TiTaFeCo (F-43m) by EAM (force field) => bulk modulus 162 GPa
Co5 Mn1 (Amm2) by SevenNet-l3i5 (machine-learned potential) => bulk modulus 106 GPa
Mg4ScRh5 (P4/mmm) by SevenNet-0 (machine-learned potential) => bulk modulus 122 GPa
Co6 Pd1 Pt5 (Immm) by PET-OMat-S (machine-learned potential) => bulk modulus 153 GPa